Simulation summary

Formula, Space group, Case, Theory, Remark, Surface formation energy [J m-2], measured
(101̄1)-oriented AgPt₂Sc₄ surface, "R3̄m, #166", 11.8 Å film, SevenNet-0 (machine-learned potential), -, 1.06, -
(001)-oriented InCu₃Au surface, "Imma, #74", 6.4 Å film, LDA, doubtful: it includes the strain energy of another functional's geometry, 1.74, -
(101)-oriented BiSr₂F₂ surface, "I4/mmm, #139", 15.5 Å film, PET-MAD-S 1.6 (machine-learned potential), -, 0.66, -
zircon-type ScVO4, I41/amd, "(110) surface, 9.6 Å film", PBEsol, -, 0.76, -
(112̄0)-oriented Sc₂BaS₃ surface, "P3̄m1, #164", 5.7 Å film, r²SCAN+SOC, -, 0.82, -
(101)-oriented GaNi₂Ti₂ surface, "P4/mbm, #127", 9.6 Å film, r²SCAN, -, 2.14, -
(001)-oriented MgCaS₂ surface, "Cmcm, #63", 13.7 Å film, r²SCAN, -, 0.35, -
(100)-oriented IrTi₂Ge₂ surface, "C2/m, #12", 8.7 Å film, HSE06, doubtful: it includes the strain energy of another functional's geometry, 1.86, -
(001)-oriented RhNb surface, "Pmma, #51", 14.4 Å film, HSE06, doubtful: it includes the strain energy of another functional's geometry, 2.51, -
(001)-oriented SnPd₂P surface, "Pnma, #62", 13.6 Å film, PET-MAD-S 1.6 (machine-learned potential), -, 1.26, -
CoPt2Ni3, Cm, "(010) surface, 3.9 Å film", r²SCAN+rVV10, doubtful: it includes the strain energy of another functional's geometry, 2.54, -
(101̄0)-oriented Al₃RuHf₂ surface, "P6₃/mmc, #194", 13.6 Å film, vdW-DF-cx, doubtful: it includes the strain energy of another functional's geometry, 2.05, -
(010)-oriented SnPb₂MgSe₄ surface, "C2/m, #12", 8.3 Å film, PBEsol, -, 0.37, -
ReTe2, Pa-3, "(001) surface, 13.1 Å film", r²SCAN, -, 0.63, -
(001)-oriented HgPd surface, "P2₁3, #198", 13.0 Å film, r²SCAN, -, 0.73, -
(100)-oriented LiRbCl₂ surface, "Cmcm, #63", 6.1 Å film, PET-OMat-S+D3(BJ) (machine-learned potential), -, 0.36, -
(001)-oriented ZrMgN₂ surface, "Pnma, #62", 11.1 Å film, r²SCAN+D3(BJ)-ATM, -, 1.75, -
(101)-oriented Sn₄Rh surface, "P4/nbm, #125", 8.5 Å film, r²SCAN, -, 0.63, -
(010)-oriented CaKBrI₂ surface, "P2₁/m, #11", 6.9 Å film, r²SCAN, -, 0.24, -
(101)-oriented alpha-cristobalite SiO₂ surface, -, 4.1 Å film, r²SCAN+D4, -, 0.69, SiO2 (phase not stated): mean surface energy 0.307 J/m² (silica)
(110)-oriented SnNiNb surface, "F4̄3m, #216", 8.4 Å film, HSE06, doubtful: it includes the strain energy of another functional's geometry, 1.55, -
(110)-oriented La₄Mg₃Ge surface, "P4/mmm, #123", 5.6 Å film, HSE12s, doubtful: it includes the strain energy of another functional's geometry, 0.84, -
Ti3Pd4, I4/mmm, "(101) surface, 9.6 Å film", PBEsol, -, 2.13, -
Y3RhPd2Sn3, P-62m, "(10-10) surface, 19.5 Å film", mBEEF, doubtful: it includes the strain energy of another functional's geometry, 1.32, -
(001)-oriented SnGeO₄ surface, "C2/m, #12", 7.4 Å film, HSE06, -, 0.55, -
GaAl3P3As, P3m1, "(11-20) surface, 3.9 Å film", PBEsol, -, 0.72, -
(010)-oriented CdMgTe₂ surface, "C2/m, #12", 4.2 Å film, PBEsol, -, 0.33, -
ScGaO3, C2/c, "(001) surface, 7.9 Å film", HSE06, -, 1.37, -
Sr2Ag, C2/m, "(001) surface, 22.5 Å film", PBEsol, -, 0.51, -
(010)-oriented Al₆RhIr₅ surface, "Cmmm, #65", 19.0 Å film, SevenNet-0 (machine-learned potential), -, 1.72, -
(010)-oriented HgAg₂SiS₃Se surface, "Cm, #8", 3.9 Å film, r²SCAN, -, 0.43, -
(001)-oriented BeLiN surface, "P2₁/c, #14", 11.8 Å film, PET-OMat-S (machine-learned potential), -, 2.41, -